First-principles data

Formula; Symmetry; Case; Theory; Remark; Specific surface energy [J/m²]; experimental value
GeSc2Se2Te2; Imm2; (010) face, film thickness 14.2 Å; DFT-PBEsol; -; 0.34; -
K2ClBr; R-3m; (11-20) surface, 4.5 Å film; DFT-PBE; doubtful: it includes the strain energy of another functional's geometry; 0.21; -
MoW2Si6; Fmmm; (100) face, film thickness 6.8 Å; WC; doubtful: it includes the strain energy of another functional's geometry; 2.56; -
Al2Y3; P42/mnm; (100) face, film thickness 16.5 Å; DFT-r2SCAN; doubtful: it includes the strain energy of another functional's geometry; 1.29; -
hexagonal close-packed nickel; -; (0001) face, film thickness 12.1 Å; ADP (force field); -; 1.92; Ni (Fm-3m): mean surface energy = 1.86 J/m²
Mn (manganese); Fm-3m; (111) face, film thickness 18.2 Å; MACE-MPA-0 (machine-learned potential); -; 2.20; -
MgSrSeTe; R3m; (11-20) face, film thickness 8.7 Å; MACE-MPA-0 (machine-learned potential); -; 0.43; -
HfZrC2; R-3m; (10-10) face, film thickness 4.7 Å; DFT-r2SCAN; -; 4.17; -